antiparallel CdI2-type PbBr2 bilayer sliding from AbC AcB to AbC BaC stacking, site order: bottom to top, uppercase = anion
functional: LDA
remark: not checked against measurements
2D stiffness coefficient C11 of a single layer: 15.6 N/m
2D stiffness coefficient C12 of a single layer: 4.2 N/m

the reaction RuF2* + H* → RuF* + HF* on Al/Ru-terminated RuAl(110)
functional: r²SCAN+rVV10//rev-vdW-DF2
remark: the same calculation in rev-vdW-DF2 missed its lab check; the saddle is only one stage's, and another may be higher; DFT didn't follow the whole path; the slab's lower magnetic state isn't used
reaction barrier referenced to the separately adsorbed reactants: 1.82 eV

bare α-Al2O3(0001), surface Al atom (bonded to 6 O; 0.7 Å below the adsorbate-free surface's top heavy atom) beside reacted SiMe2Cl2 (split into C2H6ClSi (on O) and Cl (on Al)), coverage 0.73 per nm²
functional: PBEsol ΔSCF on r²SCAN+rVV10 geometries
remark: its lab check passed, but had no case like this; its calibration, in a metal, may not carry over; other products may be lower
Al 2p3/2 BE (vs. E_vac of the adsorbate-free surface, one-point calibration to experiment): 78.54 eV

interfacial In at coincident Ru(0001)/low-quartz SiO2(0001) (O-terminated), substitutional solute on the Ru sublattice at 0.1 Å from the interfacial plane, 0.82 nm² per solute, 13:4 supercell matching, rotation 13.9°, in-plane strain in SiO2 of -0.9% and -0.9%
functional: r2SCAN
remark: not checked against measurements; an idealized interface, with no sites tried inside the SiO2
energy of the segregated solute minus that of the solute on a substitutional site in bulk Ru: -1.43 eV

pristine (001) facet of m-HfO2, Cl atom (bonded to 2 Hf of the surface; Cl-surface Hf 2.54 to 2.76 Å) of reacted Si2Cl6 (split into Cl4Si2 (on O) and 2 × Cl (on Hf)), coverage = 0.95/nm2
functional: HSE06 ΔSCF on r²SCAN+rVV10 geometries
remark: not checked against measurements; the surface is metastable, as it has a lower form; other products may be lower
Cl 2p3/2 binding energy minus that of Cl bonded to Si in gaseous Si2Cl6: -2.87 eV

the reaction chd* → cyclo[CH2CHCHCHCHCH]* + H* on Ir(111) precovered with 2.5 Me-amd per nm², 1.61 nm² cell, Me-amd: N,N'-dimethylacetamidinate, chd: 1,3-cyclohexadiene
functional: rev-vdW-DF2
remark: this method missed its lab check on clean surfaces' barriers
E_a from the adsorbed reactant: 0.73 eV

wurtzite aluminium nitride (space group P6_3mc), Mg_Al-H_i associate, spin-1/2 center with charge +1, near-Cs symmetry
functional: r²SCAN on HSE06 geometries
spin population summed over all Al atoms: -0.01 electrons
spin population summed over all H atoms: 0.00 electrons
spin population summed over all Mg atoms: 0.02 electrons
spin population summed over all N atoms: 0.99 electrons

cleavage of CH3OH* into CH3O* and H* on the (0001) face of ruthenium predosed with 1.9 chd per square nanometre, 1.59 nm² cell, chd: 1,3-cyclohexadiene
functional: rev-vdW-DF2
remark: this method missed its lab check on clean surfaces' barriers; any barrier to entering the layer is left out
E_TS − E(gas-phase reactant): -0.05 eV

pristine W(110), C atom (in C5H5; bonded to H and 2 C, and to W of the surface; C-C 1.47 to 1.49 Å, C-surface W 2.13 Å; one of 2 alike) of the adsorbed product of the step CoCp2 → Co(C5H5)* + C5H5*, coverage = 0.88/nm2
functional: PBEsol ΔSCF on r²SCAN+rVV10 geometries
remark: its lab check passed, but had no case like this; the product may have lower forms
C 1s core-level binding energy relative to E_F (calibrated against one experimental peak): 283.82 eV

clean Ge(001)-2×1, reaction NH3(g) → NH2* + H* (dissociative adsorption; NH2 goes to the Ge atom and H to the Sn atom) at the two atoms of one dimer (bare Ge and bare Sn), 2.56 nm² cell
functional: HSE06-D3(BJ)//r²SCAN+rVV10
remark: not checked against measurements
energy of adsorption before reaction, with negative values for bound states: -1.22 eV
reaction energy relative to the separated reactants: -0.53 eV

Ge (germanium) (space group Fd-3m), substitutional Ti on the Ge site at the 90° Shockley partial dislocation, Burgers vector 1/6⟨112⟩, line along ⟨110⟩, glide plane (111), core structure: glide set, with the single-period reconstruction, one defect per 16.1 Å of line
functional: r2SCAN
remark: this method missed its lab check in Si; the clean core has a lower form, which was corrected for
E_b to the dislocation (E_b > 0 attractive), E_F − E_VBM = 0.02 eV: 1.18 eV
E_b to the dislocation (E_b > 0 attractive), E_F − E_VBM = 0.25 eV: 1.28 eV

isolated S atom adsorbed on the basal plane of single-layer 1T-SnS2
functional: r²SCAN+rVV10
remark: not checked against measurements
adsorption energy relative to the free atom (negative = bound): -1.980 eV

(0001) β-Si3N4 bearing 6.0 Si-H bonds and 6.0 NH groups per nm², etch step (*N)2(*NH)SiH + HF(g) + NH3(g) → (*N)2SiHF···*NH2 + NH3(g) (HF adding across the Si-N back bond (to *NH), with NH3 as the proton's relay), simulation cell of 1.50 nm²
functional: HSE06-D3(BJ)//r²SCAN+rVV10 with a ωB97M-V cluster correction
remark: not checked against measurements
energy of co-adsorption of both molecules prior to reaction (exothermic negative): -1.04 eV
ΔE (separated reactants → separated products): 0.05 eV
reaction energy from separated reactants to adsorbed products: -0.16 eV
desorption energy of the gas-phase product: 0.21 eV

bare (10-10) surface of wurtzite ZnO, reaction AlMe2(OiPr) → AlMe(OiPr)* + Me* (dissociative adsorption), A = 1.34 nm² per surface cell
functional: rev-vdW-DF2//r²SCAN+rVV10
remark: not checked against measurements
energy of adsorption before reaction, with negative values for bound states: -2.80 eV
reaction energy relative to the separated reactants: -3.30 eV

Ga-Zn-O in the amorphous phase (Ga:Zn at. ratio 1:2), O atom (neighbours Ga at 1.83 Å (which has 4 O), Zn at 1.91 Å (4 O), Zn at 1.91 Å (4 O)), defect-free cell from quench 7, reconstructed into a lower-energy geometry, 1 eV spectral smearing, energy scale anchored to the experimental peak of ZnO
functional: r²SCAN with a full core hole
remark: such values missed their lab check; a learned potential made the glass
O K-edge absorption onset at a cross section of 0.25 Mb: 532.25 eV
normalized first moment of the O K-edge XAS spectrum over 528–548 eV: 538.82 eV
position of the 1st of 5 absorption peaks at the O K edge: 533.9 eV
E_peak (O K-edge XAS, 2nd of 5 peaks): 535.3 eV
O K-edge absorption peak energy (3rd of 5 peaks): 536.7 eV
E_peak (O K-edge XAS, peak 4 of 5): 539.6 eV

bixbyite yttrium sesquioxide, point defect Cu_Y, Y site with O coordination number 6 and average bond distance 2.28 Å, supercell moment 1 μB for charge -1, 0 μB for charge -2
functional: DD-r²SCAN
remark: it has rearranged away from the named sites; such values missed their lab check
classical (Franck-Condon) emission energy for radiative electron capture at charge -1: 0.69 eV
optical ionization energy (vertical) for electron detrapping from charge -2: 4.03 eV

amorphous In-Ga-Zn oxide (In:Ga:Zn = 2:1:3), In atom (bonded to 6 O; to 5 O without the defect; 3.19 Å from the defect) at interstitial H (charge +1; as a hydroxyl; nearest metals Zn at 2.4 Å, Zn at 2.5 Å, Zn at 2.6 Å, Ga at 2.9 Å and Zn at 3.2 Å)
functional: HSE06 on r²SCAN geometries
remark: such values missed their lab check, which had only other elements; a learned potential made the glass; includes a lasting rearrangement of the glass
¹¹⁵In quadrupole coupling C_Q (eQV_zz/h): 266 MHz

Ge dangling bond (backed by two Si and one Ge) with added OH near the interface of SiO2 on relaxed Si0.75Ge0.25(001), in the Si0.75Ge0.25, 0.9 Å away from interface 1
functional: HISS
remark: one site in one model; shallow levels aren't counted; a lower structure may be missing
stable charge from the valence band maximum to the conduction band minimum of Si0.75Ge0.25: 0.00 e

ordered Hf0.5Zr0.5O2 (space group Pc), La_Zr-V_O associate, ordered alloy, lowest-energy configuration for each charge state
functional: HSE06
remark: the supercell may bias an open shell's anisotropy; not checked against measurements
lowest eigenvalue of the elastic dipole tensor in charge state 0 (positive for lattice expansion): 9.0 eV
median of the three elastic dipole tensor eigenvalues for the defect with charge 0 (positive when the crystal tends to expand): 11.8 eV
largest principal value of the elastic dipole tensor in charge state 0 (positive for lattice expansion): 13.3 eV

AlP (F-43m) with 6.25% of the Al atoms replaced by Sn (1.5×10²¹ cm⁻³), regularly spaced neutral dopants, constrained to the pristine r2SCAN cell, no SO coupling
functional: r2SCAN
remark: the same calculation in HSE06 missed its lab check
m*_opt (undoped host, rigid bands, same electron concentration): 0.458 m_e
unscreened plasma frequency ħω_p (rigid-band model of the undoped host, same electron density): 2.14 eV

gas-phase dissociative ionization e⁻ + SeMePh → SeMe + Ph⁺ + 2 e⁻
functional: B2GP-PLYP-D3(BJ)//ωB97X-D3(BJ)
remark: not checked against measurements
reaction threshold energy from thermochemistry at 0 K: 11.34 eV

Si0.5Ge0.5(100)-(2×1), with one H on each dimer atom, after adsorbing 6.5 O per nm², 1.23 nm² cell
functional: r²SCAN+rVV10
remark: a rebuilt layer, which a real surface needn't reach; one random arrangement of the alloy
avg. Bader charge of added O (bonded to 2 Si, ≥1 of them > 0.6 Å above it): -1.69 e
mean oxygen–silicon bond length for added oxygen that is 2-fold coordinated by silicon and sits over 0.6 Å below at least one of those atoms: 1.631 Å

H-covered 4H-SiC(11-20) (bare starting surface, 14.9 H nm⁻²), removal of one surface atom as CH4(g), surface area of 1.07 nm² per cell
functional: HSE06//r²SCAN+rVV10
remark: not checked against measurements; an upper bound
lowest removal energy found among the sites, with any ligands supplied by the surface: 4.80 eV

CoSi2 (cobalt disilicide) (space group Fm-3m), cleavage fracture on a (111) plane decorated with Nb_Co substitutional defects, CaF2-type structure, Nb areal density 2.05 nm⁻² or 1 per 4 in-plane primitive cells, neutral supercell, cut between layers spaced 1.53 Å, Si outermost on both faces
functional: r2SCAN
remark: not checked against measurements
change in rigid work of separation per Nb atom relative to the pure crystal: -0.52 eV
peak tensile stress in unrelaxed cleavage: 29.0 GPa
relative change in maximum cleavage stress compared with the pristine crystal: -5.5 %